Simulation summary

formula & space group & system & functional & cell volume per atom [Å³ per atom] \\
\hline
Sc₂InGaO₆ & R3, no. 146 & +1.5% biaxial strain in the (0001) plane & DFT-LDA & 11.3 \\